{"formula": "Si:Ga (N_Ga = 10^20.4 cm⁻³, T_growth = 900 °C)", "xc": "VASP (PBEsol with hybrid band edges)", "log10 of the p-type carrier density in 1/cm³": 20.38, "log₁₀ of the concentration of compensating charges in cm⁻³": 18.66, "log10 dopant solubility [cm^-3]": 19.47, "supersaturation expressed as a chemical potential difference [eV]": 0.452}